Crystal & System & Functional & Remark & Result \\
\hline
amorphous In-Zn oxide (In:Zn = 5:1) & O atom (bonded to 3 In at 2.06 to 2.13 Å), defect-free, quenched sample 6 & LAK on r²SCAN geometries & such values missed their lab check; a learned potential made the glass & ¹⁷O quadrupole coupling constant (C_Q) 3.54 MHz \\
amorphous oxide with a metal composition of In:Ga:Zn = 1:1:4 & O atom (bonded to 2 In and 2 Zn at 1.91 to 2.18 Å), quenched, defect-free, sample ID 5 & r²SCAN with semicore states & such values missed their lab check; a learned potential made the glass; the sign means little, as η is near 1 & ¹⁷O quadrupole coupling constant (C_Q) 2.21 MHz \\
amorphous gallium zinc oxide with an atomic Ga:Zn ratio of 2:1 & O atom (bonded to 3 Ga at 1.87 to 1.94 Å), quenched, defect-free, sample ID 7 & r²SCAN with semicore states & such values missed their lab check; a learned potential made the glass & ¹⁷O quadrupole coupling constant (C_Q) 5.84 MHz \\
amorphous indium gallium oxide with an atomic In:Ga ratio of 2:1 & O atom (bonded to 1 In and 3 Ga; to 1 In and 2 Ga without the defect; 3.05 Å from the defect) at interstitial H (charge -1; as a hydroxyl; nearest metals In at 2.4 Å, Ga at 2.4 Å, In at 2.6 Å, In at 2.6 Å and In at 3.1 Å) & LAK on r²SCAN geometries & such values missed their lab check; a learned potential made the glass; metals trap two of the electrons, and in HSE06 such forms are almost never as stable as charge +1; includes a lasting rearrangement of the glass & ¹⁷O quadrupole coupling constant (C_Q) 3.91 MHz \\
amorphous indium zinc oxide with an atomic In:Zn ratio of 1:2 & O atom (bonded to 1 In and 3 Zn; 3.78 Å from the defect) at an O vacancy (charge +2; the missing O was bonded to 4 Zn; nearest metals Zn at 2.0 Å, Zn at 2.1 Å, Zn at 2.3 Å, Zn at 2.5 Å and Zn at 3.5 Å) & LAK on r²SCAN geometries & such values missed their lab check; a learned potential made the glass; includes a lasting rearrangement of the glass & ¹⁷O quadrupole coupling constant (C_Q) -2.87 MHz \\
amorphous gallium zinc oxide with an atomic Ga:Zn ratio of 1:1 & O atom (bonded to 3 Ga; 2.64 Å from the defect) at interstitial H (charge -1; as H on metal; nearest metals Ga at 1.5 Å, Zn at 2.1 Å, Ga at 2.7 Å, Zn at 2.9 Å and Ga at 3.1 Å) & HSE06 on r²SCAN geometries & such values missed their lab check; a learned potential made the glass; usually not the lowest form at this charge; includes a lasting rearrangement of the glass & ¹⁷O quadrupole coupling constant (C_Q) 5.26 MHz \\
amorphous indium gallium oxide with an atomic In:Ga ratio of 1:2 & O atom (bonded to 1 In and 3 Ga; 2.62 Å from the defect) at an O vacancy holding two H (charge 0; as two H on metals; the missing O was bonded to 3 Ga; nearest metals Ga at 1.9 Å, Ga at 2.3 Å, Ga at 2.4 Å, Ga at 2.9 Å and Ga at 3.0 Å) & r2SCAN & such values missed their lab check; a learned potential made the glass & ¹⁷O quadrupole coupling constant (C_Q) 3.16 MHz; EFG tensor asymmetry 0.52 \\
amorphous gallium zinc oxide with an atomic Ga:Zn ratio of 1:2 & O atom (bonded to 1 Ga and 2 Zn; 3.44 Å from the defect) at interstitial H (charge -1; as H on metal; nearest metals Ga at 1.6 Å, Zn at 2.9 Å, Zn at 3.1 Å, Ga at 3.2 Å and Zn at 3.4 Å) & r2SCAN & such values missed their lab check; a learned potential made the glass; usually not the lowest form at this charge & ¹⁷O quadrupole coupling constant (C_Q) 4.69 MHz; EFG tensor asymmetry 0.43 \\
amorphous oxide with a metal composition of In:Ga:Zn = 2:3:1 & O atom (neighbours Ga at 1.80 Å (which has 4 O), Ga at 1.95 Å (5 O), In at 2.14 Å (5 O); 2.65 Å from the defect) at interstitial H (charge -1; as H on metal; nearest metals In at 1.9 Å, In at 1.9 Å, In at 2.8 Å, Ga at 3.0 Å and Ga at 3.1 Å) & HSE06 on r²SCAN geometries & such values missed their lab check; a learned potential made the glass; usually not the lowest form at this charge; includes a lasting rearrangement of the glass & ¹⁷O quadrupole coupling constant (C_Q) 4.24 MHz; EFG tensor asymmetry 0.67 \\
amorphous oxide with a metal composition of In:Ga:Zn = 2:1:3 & O atom (bonded to 2 In and 2 Zn at 2.00 to 2.16 Å), quenched, defect-free, sample ID 7 & LAK on r²SCAN geometries & such values missed their lab check; a learned potential made the glass & ¹⁷O quadrupole coupling constant (C_Q) 2.82 MHz \\
amorphous Ga2O3 & O atom (bonded to 3 Ga; 2.86 Å from the defect) at an O vacancy holding one H (charge +1; as H on metal; the missing O was bonded to 3 Ga; nearest metals Ga at 1.9 Å, Ga at 2.2 Å, Ga at 2.2 Å, Ga at 3.2 Å and Ga at 3.4 Å) & LAK on r²SCAN geometries & such values missed their lab check; a learned potential made the glass & ¹⁷O quadrupole coupling constant (C_Q) 5.39 MHz \\
amorphous indium gallium oxide with an atomic In:Ga ratio of 1:5 & O atom (of a hydroxyl; neighbours Ga at 1.96 Å (which has 5 O), In at 2.13 Å (6 O); H at 0.989 Å; 0.99 Å from the defect) at interstitial H (charge +1; as a hydroxyl; nearest metals Ga at 2.5 Å, Ga at 2.6 Å, In at 2.7 Å, Ga at 3.2 Å and Ga at 3.4 Å) & r2SCAN & such values missed their lab check; a learned potential made the glass; includes a lasting rearrangement of the glass & ¹⁷O quadrupole coupling constant (C_Q) 6.95 MHz; EFG tensor asymmetry 0.63 \\
amorphous oxide with a metal composition of In:Ga:Zn = 3:1:1 & O atom (bonded to 3 In and 1 Zn; to 2 In and 1 Zn without the defect; 3.74 Å from the defect) at interstitial H (charge +1; as a hydroxyl; nearest metals Zn at 2.3 Å, Zn at 2.5 Å, In at 2.6 Å, In at 2.8 Å and In at 2.8 Å) & LAK on r²SCAN geometries & such values missed their lab check; a learned potential made the glass; includes a lasting rearrangement of the glass & ¹⁷O quadrupole coupling constant (C_Q) 3.64 MHz \\
amorphous oxide with a metal composition of In:Ga:Zn = 10:1:1 & O atom (bonded to 3 In; 3.36 Å from the defect) at an O vacancy with one H 3.6 Å away (charge -1; as H on metal; the missing O was bonded to 3 In and 1 Zn; the metals nearest to the vacant site are In at 1.7 Å, In at 2.0 Å, In at 2.3 Å, In at 3.5 Å and In at 3.9 Å) & r2SCAN & such values missed their lab check; a learned potential made the glass; it may ionize in a larger cell; metals trap two of the electrons, and in HSE06 such forms are almost never as stable as charge +1 & ¹⁷O quadrupole coupling constant (C_Q) 5.87 MHz; EFG tensor asymmetry 0.39 \\
amorphous gallium zinc oxide with an atomic Ga:Zn ratio of 1:5 & O atom (bonded to 4 Zn; 3.04 Å from the defect) at interstitial H (charge -1; as H on metal; nearest metals Zn at 1.7 Å, Zn at 1.7 Å, Zn at 2.2 Å, Zn at 2.8 Å and Zn at 3.4 Å) & LAK on r²SCAN geometries & such values missed their lab check; a learned potential made the glass; usually not the lowest form at this charge & ¹⁷O quadrupole coupling constant (C_Q) 2.08 MHz \\
amorphous indium gallium oxide with an atomic In:Ga ratio of 3:1 & O atom (bonded to 2 In and 1 Ga at 1.84 to 2.21 Å), quenched, defect-free, sample ID 5 & r²SCAN with semicore states & such values missed their lab check; a learned potential made the glass & ¹⁷O quadrupole coupling constant (C_Q) 4.11 MHz \\
amorphous gallium zinc oxide with an atomic Ga:Zn ratio of 5:1 & O atom (bonded to 2 Ga and 1 Zn; 2.38 Å from the defect) at interstitial H (charge -1; as H on metal; nearest metals Ga at 1.6 Å, Ga at 1.6 Å, Ga at 2.9 Å, Ga at 3.0 Å and Ga at 3.3 Å) & LAK on r²SCAN geometries & such values missed their lab check; a learned potential made the glass; usually not the lowest form at this charge & ¹⁷O quadrupole coupling constant (C_Q) 6.10 MHz \\
amorphous indium zinc oxide with an atomic In:Zn ratio of 2:1 & O atom (neighbours In at 2.11 Å (which has 6 O), In at 2.11 Å (4 O), In at 2.12 Å (5 O), In at 2.44 Å (6 O); 2.63 Å from the defect) at interstitial H (charge -1; as H on metal; nearest metals In at 1.8 Å, In at 1.9 Å, In at 3.0 Å, In at 3.4 Å and Zn at 3.7 Å) & r2SCAN & such values missed their lab check; a learned potential made the glass; usually not the lowest form at this charge; includes a lasting rearrangement of the glass & ¹⁷O quadrupole coupling constant (C_Q) 3.24 MHz; EFG tensor asymmetry 0.51 \\
amorphous oxide with a metal composition of In:Ga:Zn = 1:4:1 & O atom (bonded to 3 Ga; 2.89 Å from the defect) at interstitial H (charge -1; as a hydroxyl; nearest metals Zn at 2.4 Å, Ga at 2.4 Å, Ga at 2.4 Å, Ga at 2.5 Å and Ga at 2.7 Å) & LAK on r²SCAN geometries & such values missed their lab check; a learned potential made the glass; metals trap two of the electrons, and in HSE06 such forms are almost never as stable as charge +1; includes a lasting rearrangement of the glass & ¹⁷O quadrupole coupling constant (C_Q) 5.07 MHz \\
amorphous In-Zn oxide (In:Zn = 1:5) & O atom (bonded to 2 In and 3 Zn; to 2 In and 1 Zn without the defect; 3.03 Å from the defect) at an O vacancy holding one H (charge +1; as H on metal; the missing O was bonded to 1 In and 3 Zn; nearest metals Zn at 2.1 Å, Zn at 2.2 Å, Zn at 2.4 Å, In at 2.4 Å and Zn at 3.1 Å) & LAK on r²SCAN geometries & such values missed their lab check; a learned potential made the glass & ¹⁷O quadrupole coupling constant (C_Q) 3.76 MHz \\
amorphous InGaZnO$_4$ & O atom (bonded to 1 In and 3 Zn; 3.72 Å from the defect) at an O vacancy (charge +2; the missing O was bonded to 1 In, 1 Ga and 2 Zn; nearest metals Zn at 2.2 Å, Zn at 2.4 Å, Ga at 2.5 Å, In at 2.6 Å and Ga at 3.5 Å) & r2SCAN & such values missed their lab check; a learned potential made the glass & ¹⁷O quadrupole coupling constant (C_Q) 3.46 MHz; EFG tensor asymmetry 0.32 \\
amorphous In-Ga-Zn oxide (In:Ga:Zn = 2:1:2) & O atom (bonded to 2 In and 2 Ga at 1.91 to 2.38 Å), defect-free, quenched sample 7 & LAK on r²SCAN geometries & such values missed their lab check; a learned potential made the glass & ¹⁷O quadrupole coupling constant (C_Q) 2.97 MHz \\
amorphous oxide with a metal composition of In:Ga:Zn = 5:1:3 & O atom (bonded to 2 Ga and 1 Zn at 1.89 to 2.03 Å), quenched, defect-free, sample ID 5 & LAK on r²SCAN geometries & such values missed their lab check; a learned potential made the glass & ¹⁷O quadrupole coupling constant (C_Q) 3.21 MHz \\
amorphous oxide with a metal composition of In:Ga:Zn = 1:2:1 & O atom (bonded to 1 In, 1 Ga and 1 Zn; 3.31 Å from the defect) at interstitial H (charge -1; as a hydroxyl; nearest metals Ga at 2.3 Å, Ga at 2.4 Å, In at 2.5 Å, Ga at 2.6 Å and In at 2.9 Å) & r2SCAN & such values missed their lab check; a learned potential made the glass; metals trap two of the electrons, and in HSE06 such forms are almost never as stable as charge +1; includes a lasting rearrangement of the glass & ¹⁷O quadrupole coupling constant (C_Q) 4.91 MHz; EFG tensor asymmetry 0.24 \\